Simulation summary

When AsPSr2Zn in P21/m, no. 11 is calculated with r2SCAN+rVV10, the computed band gap is 0.79 eV.
When Cs2MgNp2Se6 in C2/m, no. 12 is calculated with HSE06 hybrid DFT, the computed band gap is 2.34 eV.
We ran HSE06 hybrid DFT on Rb3CeAc2S6 in C2/m and found that its computed band gap is 3.24 eV.
When Cs6OS2 in P21/c, no. 14 is calculated with HSE06 hybrid DFT, the computed band gap is 2.93 eV.
When AlAu5Mg in P4/mmm, no. 123 is calculated with HSE06 hybrid DFT, the computed band gap is 0.00 eV.
When Ba2GaSn4 in P21/m, no. 11 is calculated with HSE06 hybrid DFT, the computed band gap is 0.00 eV.
When Y3Co3Zn in Cmcm is calculated with r2SCAN meta-GGA, the computed band gap is 0.00 eV.
We ran r2SCAN+rVV10 on YAsO3 in R-3 and found that its computed band gap is 4.68 eV.
When Fr2PoSe2 in Cmc21, no. 36 is calculated with r2SCAN+rVV10, the computed band gap is 0.88 eV.
When AcIO2Pb in P21/m, no. 11 is calculated with r2SCAN+rVV10, the computed band gap is 3.24 eV.
When Cs3O3PS in P21/m, no. 11 is calculated with r2SCAN meta-GGA, the computed band gap is 4.45 eV.
We ran r2SCAN+rVV10 on Br6NbRb in F-43m, no. 216 and found that its computed band gap is 1.53 eV.